Simulation summary

| formula | space group | system | theory | result |
|---|---|---|---|---|
| Lu3GaAlN5 | I4mm | - | DFT-PBEsol | lowest optical-branch frequency at the BZ center (negative for an imaginary mode) -211.2 cm⁻¹ |
| Mg4ZnCdS6 | C2/m | - | hybrid DFT (HSE06) | calculated bandgap 2.65 eV |
| Y3Co2Pd | P4/mmm | - | PBEsol+DMFT | largest long-lived d-shell local moment in the paramagnetic state 0.517 Bohr magnetons; max. instantaneous d moment 1.506 Bohr magnetons; effective mass enhancement 1.905 |
| Ge3C | P3m1 | -1.6% biaxial strain in the (10-10) plane | DFT (r2SCAN) | volume per atom 16.7 Å3/atom |